A substitutional Cd atom in diamond cubic silicon (charge 0, spin 1, about C3v symmetry, nucleus: Si with 4 Si at 2.36 Å, 5.84 Å from the atom with the most spin, mean of 6 alike) was studied in HSE06 (remark: the ground state is unsure; the isotropic part lacks core polarization), where its principal ²⁹Si hyperfine value (smallest in size) equals -1.82 MHz, its principal ²⁹Si hyperfine value (middle in size) equals -1.97 MHz and its principal ²⁹Si hyperfine value (largest in size) equals -5.27 MHz.